amorphous InGaZnO4 (cooled at 270 K/ps), Zn atom (bonded to 3 O; to 4 O without the defect; 3.73 Å from the defect) at an O vacancy (charge +2; the missing O was bonded to 1 In, 1 Ga and 1 Zn; nearest metals Zn at 2.1 Å, In at 2.5 Å, Ga at 3.0 Å, Ga at 3.1 Å and Ga at 3.5 Å) | DFT-r2SCAN (remark: such values missed their lab check; a learned potential made the glass) | ⁶⁷Zn quadrupolar coupling constant C_Q: 42.5 MHz | ηQ: 0.44